Task: estimate the HSE06 on r2SCAN geometries result for a Ga atom (bonded to 4 O; 3.62 Å from the defect) at an O vacancy (charge +2; the missing O was bonded to 3 In and 1 Ga; nearest metals In at 2.0 Å, Ga at 2.2 Å, In at 2.4 Å, In at 2.8 Å and Zn at 3.5 Å) in low-density a-InGaZnO4 (ρ = 4.75 g/cm³) (remark: such values missed their lab check; a learned potential made the glass; the sign means little, as η is near 1).
Answer: quadrupole coupling C_Q of ⁷¹Ga -26.3 MHz